When Nb2 S3 Se1 in P-6m2 (P-6m2 ordering, 20% unlike pairs) is calculated with PET-OMAD-S (machine-learned potential) (remark: doubtful: it includes the strain energy of another functional's geometry), the total energy minus that of the P-6m2 configuration in which 15% of pairs are unlike is -3.205 meV/atom.